Formula & Space group & System & Functional & Remark & Result & lab value \\
\hline
orthorhombic ZnSn₂O₅ & Cmcm & (001) surface, t_film = 15.4 Å & rigid-ion Morse (force field) & - & E_surf 2.0 J/m^2 & - \\
orthorhombic VWN₂ & Imm2 & - & MACE-MPA-0 (machine-learned potential) & - & volume 9 Å3/atom & - \\
cubic ordered Na₂Mo₀.₅W₀.₅O₄ & F4̄3m & - & r²SCAN & doubtful & CBM effective mass 7.67 m_e & - \\
NaBiSn2O6 & R3 & - & mBJ & - & CBM effective mass 0.76 m_e & - \\
zincblende Sn₀.₅Ge₀.₅ & - & (110) surface, 6.5 Å film with H-terminated surfaces & PBE+D3(BJ) & - & γ (relative to bulk and molecular H₂) 0.557 J/m^2 & - \\
CoSi2 & - & (110) film, about 10 Å thick, with Ni for the outermost Co & PBEsol & doubtful & largest local magnetic moment (spin contribution) 0.222 μB & - \\
GaAlO3 & R-3 & (0001) surface, 4.5 Å film & PBE & - & ionization energy 5.9 eV & - \\
anatase TiO2 & I41/amd & - & PBEsol & - & enthalpy of formation -3.2 eV/atom & formation enthalpy -941.4 kJ/mol, or -3.252 eV/atom (anatase, 298 K) \\
cubic spinel ZnGa₂O₄ & - & Cu incorporated on the Zn sublattice, 1/4 substitution & PBEsol+U+D3 & - & total magnetic moment per cell 1 μB; largest local magnetic moment (spin contribution) 0.746 μB & - \\
orthorhombic Mg₂ZnO₃ & Immm & N incorporated on the O sublattice (site 1 of 2), 1/15 substitution & PBEsol+D3(BJ) & - & total magnetic moment per cell 1 μB; largest local magnetic moment (spin contribution) 0.413 μB & - \\
monoclinic TiS₃ & P2₁/m & freestanding sheet, 2-layer stack & rev-vdW-DF2 & - & cleavage energy 0.4 J/m^2 & - \\
NbW2CrP2 & P4mm & (110) surface, 9.0 Å film & PBE & doubtful & WF 4.7 eV & - \\